Calculated properties

According to GGA-PBE, a neutral O monovacancy (next to 1 Ge and 2 Sn) in SnGeO4 (P21/c) (24-atom host supercell) (remark: doubtful) has a maximum host-atom displacement of 0.528 angstrom.
At the GGA-PBE level, a neutral B interstitial in LaB2C2 (C2/m) (30-atom host supercell) shows a maximum host-atom displacement of 0.122 angstrom.
At the GGA-PBE level, a neutral As interstitial in In6PAs3Sb2 (P3m1) (36-atom host supercell) shows a maximum host-atom displacement of 0.503 angstrom.
At the GGA-PBE level, a neutral S interstitial in Li2S (Immm) (under +3.6% of biaxial strain in the (110) plane, 24-atom cell) shows a maximum host-atom displacement of 1.012 angstrom.
At the GGA-PBE level, a neutral interstitial H atom in zinc blende cadmium(II) telluride (32-atom host supercell) shows a maximum host-atom displacement of 0.626 angstrom.
According to GGA-PBEsol, a neutral O interstitial in Au3Ag (C2/m) (36-atom cell) has a maximum host-atom displacement of 0.256 angstrom.
According to GGA-PBEsol, a neutral interstitial Cu atom in potassium nickel oxide (K2NiO2) (I4/mmm) (25-atom supercell at -1% (001) epitaxial strain) has a maximum host-atom displacement of 0.614 angstrom.
According to r2SCAN meta-GGA, a neutral interstitial O atom in AlB2-type yttrium diboride (24-atom host supercell) has a maximum host-atom displacement of 0.427 angstrom.
At the GGA-PBEsol level, a neutral Al interstitial in indium gallium aluminum oxide (In2GaAlO4) (P-3m1) (32-atom host supercell) shows a maximum host-atom displacement of 1.855 angstrom.
At the GGA-PBE level, a neutral Co interstitial in fluorite-type cobalt disilicide (24-atom host supercell) shows a maximum host-atom displacement of 0.096 angstrom.
According to r2SCAN meta-GGA, a neutral Al interstitial in Hf2Al3 (Fdd2) (30-atom cell) has a maximum host-atom displacement of 0.955 angstrom.
At the GGA-PBEsol level, a neutral Sn interstitial in tin magnesium oxide (SnMgO2) (P21/m) (32-atom host supercell) shows a maximum host-atom displacement of 1.754 angstrom.
According to GGA-PBEsol, a neutral interstitial H atom in Ti3CN2 (P-3m1) (48-atom host supercell) has a maximum host-atom displacement of 0.102 angstrom.
According to GGA-PBE, a neutral Sn monovacancy in GeSi3C3Sn (Pmm2) (32-atom host supercell) has a maximum host-atom displacement of 0.406 angstrom.
At the GGA-PBEsol level, a neutral interstitial H atom in Ge3Si6C (Cm) (30-atom host supercell) shows a maximum host-atom displacement of 0.599 angstrom.
According to GGA-PBE, a neutral Li interstitial in beta-Si3N4 (P63/m) (28-atom cell) has a maximum host-atom displacement of 0.066 angstrom.
At the r2SCAN meta-GGA level, a neutral Ge interstitial in Ge5Si3 (Cm) (32-atom host supercell) (remark: doubtful: the result may have an error that comes from the set-up or the analysis) shows a maximum host-atom displacement of 2.225 angstrom.
According to GGA-PBE, a neutral O interstitial in L11 PtCu (R-3m) (32-atom cell) has a maximum host-atom displacement of 0.286 angstrom.
According to r2SCAN meta-GGA, a neutral Cu interstitial in Cr2F5 (C2/c) (28-atom cell) has a maximum host-atom displacement of 0.217 angstrom.
According to DFT-LDA, a neutral N interstitial in A15 Mo3Si (Pm-3n) (32-atom cell) has a maximum host-atom displacement of 0.399 angstrom.
According to DFT-LDA, a neutral Mg interstitial in magnesium mercury selenide (MgHgSe2) (P3m1) (36-atom host supercell) has a maximum host-atom displacement of 3.216 angstrom.
At the GGA-PBEsol level, a neutral As monovacancy (site 3 of 5) in gallium aluminum arsenide (Ga3Al2As5) (P1) (30-atom host supercell) (remark: doubtful: the cells may differ in a second way, such as a distortion that only some of them made, so their differences needn't come from the stated change) shows a maximum host-atom displacement of 0.491 angstrom.
According to GGA-PBE, a neutral La interstitial in CaLaCu4Ge4 (C2/m) (30-atom cell) has a maximum host-atom displacement of 4.249 angstrom.
According to GGA-PBEsol, a neutral P interstitial in tantalum niobium molybdenum phosphide (TaNbMoP3) (P3m1) (24-atom supercell at +1% (0001) epitaxial strain) has a maximum host-atom displacement of 0.255 angstrom.